Simulation summary

At the HSE06-D3(BJ)//r2SCAN+rVV10 level, MoO2Cl2 adsorbed on a full inhibitor layer of butanethiol (bound by BuSH + F* → C4H9S* + HF; 4.2 per nm²), less one molecule per cell, on a-HfO2 (F coverage: 6.7 nm⁻²) (1.19 nm² surface unit cell) (remark: not checked against measurements; one patch of a glass that a learned potential made; the slab has a lower form) shows an adsorption energy of the intact molecule, negative when bound of -1.12 eV.